Computed values

## alpha-quartz SiO2, C_O–Ga_Si center, charge -1, spin 1, about C1 symmetry, nucleus: O with 2 Si at 1.62 to 1.63 Å, 2.75 Å from the atom with the most spin
PBEsol on HSE06 geometries results
a_iso(¹⁷O): -0.78 MHz
uniaxial hyperfine constant b of the oxygen-17 nucleus (A∥ = a + 2b): -1.87 MHz
¹⁷O quadrupole coupling constant: -4.66 MHz
atomic spin population (Voronoi partitioning): 0.029 electrons

## the gas-phase dissociative electron attachment e⁻ + Mo(cod)(CO)3 → Mo(CO)3⁻ + cod, cod: 1,5-cyclooctadiene
B2GP-PLYP-D3(BJ)//ωB97X-D3(BJ) results
remark: not checked against measurements
thermodynamic threshold energy at 0 K: 1.24 eV

## interstitial Cu in amorphous Al2SiO5, q = +2, EF = Eg/2 above the VBM, average of the lowest-energy sites of all cells
HSE06 on r2SCAN geometries results
remark: not checked against measurements; a learned potential made the glass
solution energy relative to a free copper atom: -1.01 eV

## a free-standing (101) film of 8 cation layers cut from polar orthorhombic (Pca21) Hf0.5Zr0.5O2, polar axis c, Hf and Zr in alternate planes, with 4 H2O taken up on each face per 37 Å² cell
one-shot HSE06 on r2SCAN+rVV10 orbitals and geometries results
remark: not checked against measurements; the lowest empty level may be a vacuum state; it may have no barrier to the lower form; some molecules are loosely bound and turn easily; sensitive to the arrangement of H; only metastable; the k-mesh can miss a band edge
electron affinity E_vac − EC on the side with positive bound polarization charge: 0.56 eV
χ (P⁻ surface): 2.80 eV
calculated band-gap energy (counting any surface states): 3.96 eV